Computed values

TaIn [P4/nmm] was studied in r2SCAN meta-GGA, where its formation energy equals 0.22 eV/atom.
Ca5La6PdGa18O6S36 [P1] was studied in HSE06 hybrid DFT, where its formation energy equals -1.53 eV/atom.
Within r2SCAN+rVV10, Mg3Se2S [P-3m1] is found to have a formation energy of -1.54 eV/atom.
Within r2SCAN+U, Ruddlesden-Popper Sr3Fe2O6 is found to have a formation energy of -2.55 eV/atom. Measurements on it find a formation enthalpy of -684.6 kcal/mol (298 K).